First-principles data

Compound & Space group & Method & Result \\
\hline
CaBaTi2O6 & Amm2 & DFT-PBEsol & shear modulus (Hill average) 58.81 GPa; Young's modulus (Hill average) 148.1 GPa; transverse speed of sound in a polycrystal 3.443 km/s; elastic Debye temperature 492.8 K \\
Cs2ZnSnCl6 & #225 & PET-MAD-S 1.6 (machine-learned potential) & shear modulus (Hill average) 14.49 GPa; Young's modulus (Hill average) 37.71 GPa; elastic constant C11 54.77 GPa; elastic constant C12 20.07 GPa; elastic constant C44 12.84 GPa; Poisson's ratio (Hill average) 0.301 \\